DFT results

compound & symmetry & system & functional & C$_Q$(¹⁴N) [MHz] & N↑ − N↓ in the atom's Voronoi cell [electrons] \\
\hline
beta-trisilicon tetranitride & P6$_3$/m & $\mathrm{v_{N}}$–$\mathrm{Al_{Si}}$ center, charge -1, spin 1/2, on the N site with 3 Si at a mean 1.73 Å, about Cs symmetry, nucleus: N with 2 Si at 1.70 Å and 1 Al at 1.89 Å, 2.98 Å from the atom with the most spin & r2SCAN on HSE06 geometries & -1.95 & 0.029 \\